First-principles data

Q: What does DFT-PBEsol give for orthorhombic MnNiF$_{4}$ [Cmmm, No. 65]?
A: The average volume per atom is 12 Å³ per atom.

Q: What does MACE-MPA-0 (machine-learned potential) give for orthorhombic Ga$_{3}$Al$_{3}$NAs$_{5}$ [Pmm2, No. 25]?
A: The bulk modulus B is 73 GPa.

Task: estimate the DFT-PBE result for tetragonal TaSiC$_{2}$ [P-4m2, No. 115].
Answer: N(E$_{F}$) 0.509 states/eV per atom, Fermi-surface average of v$_{F}$ 4.071 10⁵ m/s, shear modulus (VRH average) 61.39 GPa, Young's modulus E in the Hill approximation 166.5 GPa, elastic constant C$_{11}$ 339.5 GPa and elastic constant C$_{12}$ 87.82 GPa

Q: What does rev-vdW-DF2 give for InB2N3 [P-6m2] (on the lattice of GaB2N3)?
A: The density of states within about 0.4 eV of the Fermi energy is 0.326 states/eV per atom.

Task: estimate the DFT (r2SCAN) result for Rb2SnF6 [Fm-3m].
Answer: E$_{form}$ -3.0 eV per atom

Task: estimate the hybrid DFT (HSE06) result for trigonal YScInN$_{3}$ [P3m1, No. 156].
Answer: calculated bandgap 2.2 eV

Task: estimate the SCAN result for orthorhombic Cu$_{2}$ScGaO$_{4}$ [Imm2, No. 44] (on the lattice of Cu2InGaO4).
Answer: calculated bandgap 1.6 eV

Q: What does DFT-PBEsol give for Al3PAs2 [P3m1] (at 3 GPa)?
A: The volumetric strain is -3.552 %.